Calculated properties

Formula & Space group & Method & Remark & Result \\
\hline
Rb8O3F2 & C2/m & r2SCAN+rVV10 shifted to the HSE06 gap & - & theoretical energy difference ΔE (absorption onset minus band gap) 0.21 eV; photon energy hν at the 10 per micron onset of direct absorption 2.99 eV; direct optical absorption coefficient α at λ = 589 nm 0.85 per μm; ideal solar conversion efficiency of a 0.5 micron thick PV cell without phonon-assisted absorption 18.9 % \\
Mn$_{3}$O$_{4}$ & No. 12 & r2SCAN+U shifted to the HSE06 gap & - & theoretical energy difference ΔE (absorption onset minus band gap) 0.31 eV; photon energy hν at the 10 per micron onset of direct absorption 2.72 eV; direct optical absorption coefficient α at λ = 589 nm 0.00 per μm; ideal solar conversion efficiency of a 0.5 micron thick PV cell without phonon-assisted absorption 10.0 % \\
LiYOTe & P4/nmm & r2SCAN shifted to the HSE06 gap & - & theoretical energy difference ΔE (absorption onset minus band gap) 1.44 eV; photon energy hν at the 10 per micron onset of direct absorption 3.94 eV; direct optical absorption coefficient α at λ = 589 nm 0.00 per μm; ideal solar conversion efficiency of a 0.5 micron thick PV cell without phonon-assisted absorption 0.4 % \\
BiGaPd$_{2}$Hf$_{2}$ & No. 122 & r2SCAN shifted to the HSE06 gap + spin-orbit coupling & - & theoretical energy difference ΔE (absorption onset minus band gap) 0.60 eV; photon energy hν at the 10 per micron onset of direct absorption 1.40 eV; direct optical absorption coefficient α at λ = 589 nm 45 per μm; ideal solar conversion efficiency of a 0.5 micron thick PV cell without phonon-assisted absorption 9.4 % \\
Na3SmEr2Te6 & C2/m & r2SCAN+rVV10 shifted to the HSE06 gap & 4f levels left out & theoretical energy difference ΔE (absorption onset minus band gap) 1.09 eV; photon energy hν at the 10 per micron onset of direct absorption 2.94 eV; direct optical absorption coefficient α at λ = 589 nm 0.00 per μm; ideal solar conversion efficiency of a 0.5 micron thick PV cell without phonon-assisted absorption 3.9 % \\
Rb2TiVS4 & Fddd & r2SCAN+rVV10 shifted to the HSE06 gap & - & theoretical energy difference ΔE (absorption onset minus band gap) 0.16 eV; photon energy hν at the 10 per micron onset of direct absorption 2.52 eV; direct optical absorption coefficient α at λ = 589 nm 3.2 per μm; ideal solar conversion efficiency of a 0.5 micron thick PV cell without phonon-assisted absorption 22.5 % \\
As$_{2}$Se$_{3}$ & No. 12 & r2SCAN+rVV10 shifted to the HSE06 gap & - & theoretical energy difference ΔE (absorption onset minus band gap) 0.08 eV; photon energy hν at the 10 per micron onset of direct absorption 1.62 eV; direct optical absorption coefficient α at λ = 589 nm 36 per μm; ideal solar conversion efficiency of a 0.5 micron thick PV cell without phonon-assisted absorption 29.9 % \\
V$_{3}$O$_{7}$ & No. 4 & r2SCAN+U shifted to the HSE06 gap & - & theoretical energy difference ΔE (absorption onset minus band gap) 0.10 eV; photon energy hν at the 10 per micron onset of direct absorption 2.36 eV; direct optical absorption coefficient α at λ = 589 nm 4.2 per μm; ideal solar conversion efficiency of a 0.5 micron thick PV cell without phonon-assisted absorption 21.2 % \\
Rb2Cd2O3 & P21/c & r2SCAN shifted to the HSE06 gap & - & theoretical energy difference ΔE (absorption onset minus band gap) 0.05 eV; photon energy hν at the 10 per micron onset of direct absorption 2.80 eV; direct optical absorption coefficient α at λ = 589 nm 3.0 per μm; ideal solar conversion efficiency of a 0.5 micron thick PV cell without phonon-assisted absorption 22.3 % \\
NpCsTeSe & No. 160 & r2SCAN+rVV10 shifted to the HSE06 gap & - & theoretical energy difference ΔE (absorption onset minus band gap) 0.10 eV; photon energy hν at the 10 per micron onset of direct absorption 2.37 eV; ideal solar conversion efficiency of a 0.5 micron thick PV cell without phonon-assisted absorption 24.7 % \\
Ni$_{2}$K$_{3}$O$_{4}$ & No. 11 & r2SCAN+U shifted to the HSE06 gap & - & theoretical energy difference ΔE (absorption onset minus band gap) 0.08 eV; photon energy hν at the 10 per micron onset of direct absorption 2.34 eV; direct optical absorption coefficient α at λ = 589 nm 0.00 per μm; ideal solar conversion efficiency of a 0.5 micron thick PV cell without phonon-assisted absorption 12.9 % \\
BiTeI & No. 186 & r2SCAN+rVV10 shifted to the HSE06 gap & - & theoretical energy difference ΔE (absorption onset minus band gap) 0.08 eV; photon energy hν at the 10 per micron onset of direct absorption 2.24 eV; direct optical absorption coefficient α at λ = 589 nm 3.7 per μm; ideal solar conversion efficiency of a 0.5 micron thick PV cell without phonon-assisted absorption 25.4 % \\